{"formula": "hydrogen abstraction from CH3CH2OH* by hfac* yielding CH3CH2O* and Hhfac* on the (0001) face of ruthenium", "case": "Hhfac: hexafluoroacetylacetone (enol), hfac: hexafluoroacetylacetonate", "xc": "harmonic transition-state theory on rev-vdW-DF2", "remark": "this method missed its lab check on barriers; a lower minimum lies just before the saddle; no saddle was found on the path", "log10 of the site-normalized forward rate constant in s⁻¹ at unit coverages, 200 °C": 11.7, "log10 of the site-normalized forward rate constant in s⁻¹ at unit coverages, 300 °C": 11.8, "log10 of the site-normalized forward rate constant in s⁻¹ at unit coverages, 400 °C": 11.9}
{"formula": "the reaction Mo(CH2CHCHCH2)3* → Mo(CH2CHCHCH2)2(CH2CHCHCH)* + H* on Mo(110)", "xc": "harmonic transition-state theory on optB88-vdW//rev-vdW-DF2", "remark": "the same calculation in rev-vdW-DF2 missed its lab check on barriers; the barrier may be far too high, as the path may not begin at the reactant's lowest pose", "log10(k_f/s⁻¹) at 200 °C": -26.7, "log10(k_f/s⁻¹) at 300 °C": -19.8, "log10(k_f/s⁻¹) at 400 °C": -14.9, "log10 of the backward rate constant in site⁻¹ s⁻¹ at 300 °C and unit coverages": -30.2, "log10 of the fraction of gas-phase collisions with the surface that lead to reaction at 300 °C": 0.0}
{"formula": "cyclo[C(CH2CH3)CH2CH2CH2CH2]* → cyclo[C(CH2CH3)CH2CH2CH2CH]* + H* on Ru/Si-terminated CsCl-type RuSi(110)", "xc": "harmonic transition-state theory on optB88-vdW//rev-vdW-DF2", "remark": "the same calculation in rev-vdW-DF2 missed its lab check on barriers", "log10(k_f/s⁻¹) at 200 °C": 11.2, "log10(k_f/s⁻¹) at 300 °C": 11.7, "log10(k_f/s⁻¹) at 400 °C": 12.1, "log10 of the backward rate constant in site⁻¹ s⁻¹ at 300 °C and unit coverages": 11.3}
{"formula": "the reaction RhCp(CO)2* → Rh(CO)2* + (Cp)* on Rh(211)", "xc": "harmonic transition-state theory on RPBE//rev-vdW-DF2", "remark": "a bond is so stretched that an adsorbate may be little more than its pieces; it probably has a faster way to split; no saddle was found on the path", "log10(k_f/s⁻¹) at 200 °C": 12.4, "log10(k_f/s⁻¹) at 300 °C": 12.9, "log10(k_f/s⁻¹) at 400 °C": 13.1}
{"formula": "surface reaction MoO(NH)Cl2(ads) + H(ads) → MoO(NH)Cl(ads) + HCl(ads) on Mo/N-terminated β-Mo2N(001)", "xc": "harmonic transition-state theory on optB88-vdW//rev-vdW-DF2", "remark": "the same calculation in rev-vdW-DF2 missed its lab check on barriers; the program warned about an electronic state; only an estimate, as no saddle converged", "log10 of the site-normalized forward rate constant in s⁻¹ at unit coverages, 200 °C": -11.4, "log10 of the site-normalized forward rate constant in s⁻¹ at unit coverages, 300 °C": -7.0, "log10 of the site-normalized forward rate constant in s⁻¹ at unit coverages, 400 °C": -3.8, "log10 of the backward rate constant in site⁻¹ s⁻¹ at 300 °C and unit coverages": 11.6}
{"formula": "dissociation of adsorbed NO into adsorbed N and O on Ir(111)", "xc": "harmonic transition-state theory on r²SCAN+rVV10//rev-vdW-DF2", "remark": "the same calculation in rev-vdW-DF2 missed its lab check on barriers", "log10(k_f/s⁻¹) at 200 °C": -0.4, "log10(k_f/s⁻¹) at 300 °C": 1.9, "log10(k_f/s⁻¹) at 400 °C": 3.5, "log10 of the backward rate constant in site⁻¹ s⁻¹ at 300 °C and unit coverages": -8.8}
{"formula": "the reaction SiH2I* → SiHI* + H* on Si/Ti-terminated C54-TiSi2(131) (axes a < b < c)", "xc": "harmonic transition-state theory on optB88-vdW//rev-vdW-DF2", "remark": "the same calculation in rev-vdW-DF2 missed its lab check on barriers; the barrier may be too low, as DFT didn't follow the whole path", "log10(k_f/s⁻¹) at 200 °C": 7.1, "log10(k_f/s⁻¹) at 300 °C": 8.1, "log10(k_f/s⁻¹) at 400 °C": 8.8, "log10 of the backward rate constant in site⁻¹ s⁻¹ at 300 °C and unit coverages": 7.0}
{"formula": "the reaction Al(CH3CH(CH2)CH3)I* → AlI* + CH3CH(CH2)CH3* on Al-terminated γ-TiAl(110)", "xc": "harmonic transition-state theory on RPBE//rev-vdW-DF2", "log10(k_f/s⁻¹) at 200 °C": 8.0, "log10(k_f/s⁻¹) at 300 °C": 8.8, "log10(k_f/s⁻¹) at 400 °C": 9.3, "log10 of the backward rate constant in site⁻¹ s⁻¹ at 300 °C and unit coverages": 10.1}
{"formula": "reaction Ni(iPr-amd)2* → Ni(CH3CH(CH2)NC(CH3)NCH(CH3)CH3)(iPr-amd)* + H* on Al/Ni-terminated NiAl(110) precovered with 21.9 Ni per nm²", "case": "1.64 nm² cell, iPr-amd: N,N'-diisopropylacetamidinate", "xc": "harmonic transition-state theory on optB88-vdW//rev-vdW-DF2", "remark": "the same calculation in rev-vdW-DF2 missed its lab check on clean surfaces' barriers; the barrier may be far too high, as the path may not begin at the reactant's lowest pose; may be too fast, as any rise to the separated fragments isn't counted", "log10(k_f/s⁻¹) at 200 °C": 3.1, "log10(k_f/s⁻¹) at 300 °C": 4.6, "log10(k_f/s⁻¹) at 400 °C": 5.7, "log10 of the fraction of gas-phase collisions with the surface that lead to reaction at 300 °C": 0.0}
{"formula": "*CH3OH decomposition to *CH3 + *OH over the Ni/Si-terminated (010) facet of NiSi (lattice constants b < a < c)", "xc": "harmonic transition-state theory on r²SCAN+rVV10//rev-vdW-DF2", "remark": "the same calculation in rev-vdW-DF2 missed its lab check on barriers", "log10(k_f/s⁻¹) at 200 °C": 3.5, "log10(k_f/s⁻¹) at 300 °C": 5.4, "log10(k_f/s⁻¹) at 400 °C": 6.7, "log10 of the backward rate constant in site⁻¹ s⁻¹ at 300 °C and unit coverages": -12.5, "log10 of the fraction of gas-phase collisions with the surface that lead to reaction at 300 °C": -2.0}
{"formula": "surface reaction CuI* + Si* = Cu* + SiI* on the (111) facet of Cu", "xc": "harmonic transition-state theory on rev-vdW-DF2", "remark": "this method missed its lab check on barriers; only an estimate, as no saddle converged", "log10 of the site-normalized forward rate constant in s⁻¹ at unit coverages, 200 °C": 9.3, "log10 of the site-normalized forward rate constant in s⁻¹ at unit coverages, 300 °C": 10.0, "log10 of the site-normalized forward rate constant in s⁻¹ at unit coverages, 400 °C": 10.5, "log10 of the backward rate constant in site⁻¹ s⁻¹ at 300 °C and unit coverages": 13.1}